First-principles data

According to r2SCAN, Al₂BeSiN₄ [I-4, No. 82] has a heat of formation of -1.48 eV/atom.